r2SCAN+rVV10 gives the (110) surface of SnSiS3 in P21/c (ending in S (out of 3 S) over S, S (out of SnS), Si, Si, S, Sn (out of SnS), 2 S (out of 3 S) and Sn) a tensile surface stress averaged over directions of 0.1 N/m.
r2SCAN meta-GGA gives the (021) face of Ca2LaRh intermetallic in No. 63 (top layer La, then Rh) a tensile surface stress averaged over directions of 0.5 N/m.
r2SCAN meta-GGA predicts that the (100) surface of BiIrO4 in P21/c (ending in O over Bi) has a tensile surface stress averaged over directions of 1.4 N/m.
r2SCAN meta-GGA predicts that ZnPtAsO6 (0001) in No. 163 (top layer half a plane of Zn, then 3 O) has a tensile surface stress averaged over directions of -2.3 N/m.
r2SCAN meta-GGA predicts that the (100) face of monteponite (CdO) (top layer CdO, then CdO) has a tensile surface stress averaged over directions of 3.1 N/m.
r2SCAN meta-GGA predicts that the (100) face of barium magnesium germanide (BaMgGe) in No. 129 (top layer half a plane of BaMgGe, then BaMgGe) has a tensile surface stress averaged over directions of 0.6 N/m.
r2SCAN+rVV10 predicts that PtPS4 (110) in No. 2 (top layer S, then S and S) has a tensile surface stress averaged over directions of 0.0 N/m.
r2SCAN+rVV10 predicts that the (110) surface of Ca5Ga2Sb6 in Pbam (ending in Ga over Sb) has a tensile surface stress averaged over directions of 1.4 N/m.
r2SCAN+rVV10 predicts that AgOCN (10-1) in No. 11 (top layer O, then C) has a tensile surface stress averaged over directions of 0.2 N/m.
r2SCAN+rVV10 gives the (100) surface of Ag2HgGeTe2S2 in C2 (ending in Ag over Te) a tensile surface stress averaged over directions of 0.1 N/m.
r2SCAN+rVV10 predicts that the (100) face of silver aluminum selenide (AgAl5Se8) in No. 111 (top layer half a plane of AgAl2, then 2 Se) has a tensile surface stress averaged over directions of 0.1 N/m.
r2SCAN meta-GGA predicts that the (001) surface of LaRhS3 in Pnma (ending in S over La) has a tensile surface stress averaged over directions of 0.6 N/m.
r2SCAN meta-GGA gives the (001) face of Sr3Cu2Ga4 intermetallic in No. 12 (top layer Ga, then Sr) a tensile surface stress averaged over directions of 0.4 N/m.
r2SCAN meta-GGA predicts that orthorhombic TiPd martensite (100) (top layer TiPd, then TiPd) has a tensile surface stress averaged over directions of 1.4 N/m.
r2SCAN meta-GGA gives the (011) face of yttrium silver copper fluoride (YAg2CuF8) in No. 2 (top layer half a plane of Cu, then F) a tensile surface stress averaged over directions of 1.3 N/m.
r2SCAN meta-GGA predicts that RuAsTe (001) in No. 14 (top layer Te, then As) has a tensile surface stress averaged over directions of -0.1 N/m.
r2SCAN+rVV10 predicts that the (101) surface of Rb2C6O4Br2·2H2O in P21/c (ending in Rb (out of RbC2O2H) over Br, half a plane of H, O, C, C2O2H (out of RbC2O2H), RbC2O2H, C, O, Br, 2 H, Br, O, C, RbC2O2H and RbC2O2H) has a tensile surface stress averaged over directions of 0.2 N/m.
r2SCAN+U predicts that BaCo2(AsO4)2 (01-12) in No. 148 (top layer O, then Co) has a tensile surface stress averaged over directions of 0.7 N/m.
r2SCAN meta-GGA gives the (10-10) surface of NiPdP in P-62m (ending in Pd over P) a tensile surface stress averaged over directions of 2.2 N/m.
r2SCAN meta-GGA predicts that the (011) face of SrIrIn6 intermetallic in No. 51 (top layer In, then In and SrIn2) has a tensile surface stress averaged over directions of 1.1 N/m.
r2SCAN meta-GGA predicts that the (100) face of holmium palladium arsenide (HoPdAs) in No. 62 (top layer Ho, then Pd) has a tensile surface stress averaged over directions of -0.5 N/m.
r2SCAN+rVV10 predicts that the (001) surface of Ca11Bi10 in I4/mmm (ending in half a plane of Bi over 4 Ca) has a tensile surface stress averaged over directions of 0.1 N/m.
r2SCAN+rVV10 predicts that the (110) face of thallium sulfide (Tl4S3) in No. 14 (top layer 3 Tl, then TlS2) has a tensile surface stress averaged over directions of 0.4 N/m.
r2SCAN meta-GGA gives the (101) face of silver cadmium aluminum oxide (AgCd2AlO4) in No. 121 (top layer half a plane of Ag, then O) a tensile surface stress averaged over directions of -0.3 N/m.
r2SCAN+rVV10 gives the (10-1) surface of Pb6S5 in C2/m (ending in Pb6S5 over Pb6S5) a tensile surface stress averaged over directions of -0.2 N/m.
r2SCAN meta-GGA predicts that the (100) face of barium iridium oxide (Ba3IrO5) in No. 71 (top layer Ba3IrO5, then Ba3IrO5) has a tensile surface stress averaged over directions of 2.4 N/m.
r2SCAN meta-GGA gives the (001) face of lanthanum nickel oxide (LaNiO3) in No. 62 (top layer 2 O, then O) a tensile surface stress averaged over directions of 0.9 N/m.
r2SCAN meta-GGA predicts that the (10-11) surface of ScSnO2 in R-3m (ending in half a plane of Sn over O) has a tensile surface stress averaged over directions of 1.0 N/m.
r2SCAN meta-GGA gives the (001) surface of CaAu2 in Imma (ending in 2 Au over Ca) a tensile surface stress averaged over directions of 1.1 N/m.
r2SCAN+U predicts that the (100) surface of Ba2W3O10 in C2/m (ending in half a plane of O over O) has a tensile surface stress averaged over directions of -0.2 N/m.
r2SCAN meta-GGA gives the (010) face of lutetium bismuth oxide (LuBiO4) in No. 15 (top layer 2 O, then Lu) a tensile surface stress averaged over directions of 1.5 N/m.
r2SCAN meta-GGA predicts that the (10-10) surface of ErRhSn in P-62m (ending in Er over Rh) has a tensile surface stress averaged over directions of 1.6 N/m.